Crystal; Symmetry; Case; Method; Remark; Result
CuCo4GaS8; F-43m; free holes; r2SCAN with spin–orbit coupling; The undoped crystal's own electrons and holes change the coefficient by 10 μV/K or more up to 10¹⁸ per cm³ at 600 K and up to 10²⁰ at 900 K, and the second set's often at heavier doping and lower temperature too. Those values, of which some even have their sign reversed, hang on the gap, and on giving electrons and holes the same relaxation time. r2SCAN usually makes a gap too narrow. HSE06 gives these bands a gap of 1.56 eV; "Seebeck coefficient at 300 K (doping 1e+18 per cm³) 812 μV/K; Seebeck coefficient at 300 K (doping 1e+19 per cm³) 614 μV/K; Seebeck coefficient at 300 K (doping 1e+20 per cm³) 416 μV/K; Seebeck coefficient at 300 K (doping 1e+21 per cm³) 218 μV/K"
antifluorite K2Se; Fm-3m; -; r2SCAN+rVV10; -; "mean phonon frequency (K) 111 cm-1; mean phonon frequency (Se) 96 cm-1"
Lu2MgS4 thiospinel; -; -; r2SCAN meta-GGA; -; formation energy -2.15 eV/atom
Sc3Ti5N8; R-3m; -; r2SCAN meta-GGA; -; "rms displacement at 298 K (Sc, c) 0.054 Å; rms displacement at 298 K (Sc, perpendicular to c) 0.052 Å; rms displacement at 298 K (Ti, c) 0.058 Å; rms displacement at 298 K (Ti, perpendicular to c) 0.060 Å; rms displacement at 298 K (N, c) 0.058 Å; rms displacement at 298 K (N, perpendicular to c) 0.059 Å"
Na2S2O8; P-1; free holes; r2SCAN with spin–orbit coupling; The holes are so heavy that they may hop rather than move in bands, which the calculation assumes; "Seebeck coefficient at 900 K (doping 1e+18 per cm³) 848 μV/K; Seebeck coefficient at 900 K (doping 1e+19 per cm³) 650 μV/K; Seebeck coefficient at 900 K (doping 1e+20 per cm³) 451 μV/K; Seebeck coefficient at 900 K (doping 1e+21 per cm³) 252 μV/K"
Th3P4-type Th3Sb4; -; CB electrons; r2SCAN with spin–orbit coupling; The undoped crystal's own electrons and holes change the coefficient by 10 μV/K or more up to 10¹⁹ per cm³ at 300 K, up to 10²⁰ at 600 K and up to 10²⁰ at 900 K, and the second set's often at heavier doping and lower temperature too. Those values, of which some even have their sign reversed, hang on the gap, and on giving electrons and holes the same relaxation time. r2SCAN usually makes a gap too narrow. HSE06 gives these bands a gap of 0.07 eV; "Seebeck coefficient at 300 K (doping 1e+18 per cm³) -44 μV/K; Seebeck coefficient at 300 K (doping 1e+19 per cm³) -186 μV/K; Seebeck coefficient at 300 K (doping 1e+20 per cm³) -73 μV/K; Seebeck coefficient at 300 K (doping 1e+21 per cm³) -34 μV/K"
pyrite-type RuSe2; -; -; r2SCAN meta-GGA; -; "rms displacement along one axis at 298 K (Ru) 0.052 Å; rms displacement along one axis at 298 K (Se) 0.057 Å"
Zn5Te4S; Imm2; free holes; HSE06 with spin–orbit coupling; -; "Seebeck coefficient at 300 K (doping 1e+18 per cm³) 433 μV/K; Seebeck coefficient at 300 K (doping 1e+19 per cm³) 245 μV/K; Seebeck coefficient at 300 K (doping 1e+20 per cm³) 83 μV/K; Seebeck coefficient at 300 K (doping 1e+21 per cm³) 23 μV/K"